Computed values

Task: estimate the HSE06 result for ordered GaAs0.2Sb0.8 (#160) (remark: doubtful: it includes the strain energy of another functional's geometry).
Answer: formation energy -0.27 eV/atom

Q: What does PET-OMAD-S (machine-learned potential) give for IrB (#129)?
A: The volume is 10.5 Å³/atom.